We ran LAK on r2SCAN geometries on a Zn atom (bonded to 3 O; to 4 O without the defect; 2.37 Å from the defect) at an O vacancy (charge +2; the missing O was bonded to 1 Ga and 2 Zn; nearest metals Zn at 2.2 Å, Zn at 2.4 Å, Ga at 2.5 Å, Ga at 2.7 Å and Ga at 2.7 Å) in amorphous InGaZnO4 generated with a cooling rate of 270 K/ps (remark: such values missed their lab check; a learned potential made the glass; includes a lasting rearrangement of the glass) and found that its electric quadrupole interaction constant C_Q(⁶⁷Zn) is 57.7 MHz.